crystal  symmetry  case  method  result
tetragonal FeCoAu₂  P4/mmm  -  r²SCAN  net spin moment 1.29 μB per atom
monoclinic Ag₂Sn₂Te₃  P2₁/c  -  r²SCAN+rVV10  bulk elastic modulus 35 GPa
tetragonal Ba₂LaRuNb₄O₁₅  P4/mbm  (001)-oriented surface  r²SCAN  E_surf 1.08 J m⁻²
monoclinic TiRu₂  Cm  -  r²SCAN  net spin moment 0.00 μB per atom